Computed values

Formula & Case & Functional & Remark & Result \\
\hline
gaseous MeCpH & name: 1-methylcyclopentadiene & binary-encounter-Bethe (BEB) theory on Hartree-Fock orbitals with an ωB97M-V threshold & - & σ$_{max}$ (total electron-impact ionization) 13.9 Å² \\
gaseous Ir(CO)2 & name: dicarbonyliridium & binary-encounter-Bethe (BEB) theory on Hartree-Fock orbitals with an ωB97M-V threshold & not checked against measurements; Hartree-Fock's electronic state may differ from DFT's & σ$_{max}$ (total electron-impact ionization) 11.1 Å²; electron energy E$_{max}$ at peak ionization cross section 84 eV \\
gaseous P(OH) & name: hydroxophosphorus & binary-encounter-Bethe (BEB) theory on Hartree-Fock orbitals with an ωB97M-V threshold & not checked against measurements & σ$_{max}$ (total electron-impact ionization) 5.23 Å²; electron energy E$_{max}$ at peak ionization cross section 70 eV \\
gaseous SiH2(OMe) & name: dihydrido(methoxo)silicon & binary-encounter-Bethe (BEB) theory on Hartree-Fock orbitals with an ωB97M-V threshold & not checked against measurements & σ$_{max}$ (total electron-impact ionization) 8.08 Å²; electron energy E$_{max}$ at peak ionization cross section 74 eV \\
gaseous Rh(allyl) & name: (allyl)rhodium & binary-encounter-Bethe (BEB) theory on Hartree-Fock orbitals with an ωB97M-V threshold & not checked against measurements; Hartree-Fock's electronic state may differ from DFT's & σ$_{max}$ (total electron-impact ionization) 14.9 Å²; electron energy E$_{max}$ at peak ionization cross section 72 eV \\
gaseous BCl(OH2) & name: aquachloroboron & binary-encounter-Bethe (BEB) theory on Hartree-Fock orbitals with an ωB97M-V threshold & not checked against measurements & σ$_{max}$ (total electron-impact ionization) 7.08 Å²; electron energy E$_{max}$ at peak ionization cross section 77 eV \\
gaseous CF3SF5 & name: trifluoromethylsulfur pentafluoride & binary-encounter-Bethe (BEB) theory on Hartree-Fock orbitals with an ωB97M-V threshold & its ionization threshold is unsure & σ$_{max}$ (total electron-impact ionization) 10.6 Å² \\
gaseous Nb(NtBu)F & name: (tert-butylimido)fluoroniobium & binary-encounter-Bethe (BEB) theory on Hartree-Fock orbitals with an ωB97M-V threshold & not checked against measurements; Hartree-Fock's electronic state may differ from DFT's & σ$_{max}$ (total electron-impact ionization) 18.0 Å²; electron energy E$_{max}$ at peak ionization cross section 78 eV \\
gaseous GaMe2(SH) & name: dimethyl(sulfanyl)gallium & binary-encounter-Bethe (BEB) theory on Hartree-Fock orbitals with an ωB97M-V threshold & not checked against measurements & σ$_{max}$ (total electron-impact ionization) 12.8 Å²; electron energy E$_{max}$ at peak ionization cross section 70 eV \\
gaseous AlCl2(NC4H8) & name: dichloro(pyrrolidino)aluminium & binary-encounter-Bethe (BEB) theory on Hartree-Fock orbitals with an ωB97M-V threshold & not checked against measurements & σ$_{max}$ (total electron-impact ionization) 20.2 Å²; electron energy E$_{max}$ at peak ionization cross section 74 eV \\
gaseous Si(SiH3)F2 & name: difluoro(silyl)silicon & binary-encounter-Bethe (BEB) theory on Hartree-Fock orbitals with an ωB97M-V threshold & not checked against measurements & σ$_{max}$ (total electron-impact ionization) 8.47 Å²; electron energy E$_{max}$ at peak ionization cross section 78 eV \\
gaseous SeI & name: selenium monoiodide & binary-encounter-Bethe (BEB) theory on Hartree-Fock orbitals with an ωB97M-V threshold & not checked against measurements & σ$_{max}$ (total electron-impact ionization) 9.38 Å²; electron energy E$_{max}$ at peak ionization cross section 54 eV \\